According to B3LYP-D4/C-PCM with 12 explicit outer waters, aqueous [CdCl2(H2O)4] (octahedral, singlet) has an average Cd–Cl bond length of 2.648 Å, a d_avg(Cd–OH₂) of 2.388 Å, a number of hydrogen bonds accepted from the solute by outer-shell water molecules of 8 and a number of hydrogen bonds accepted from outer-sphere water molecules of 8.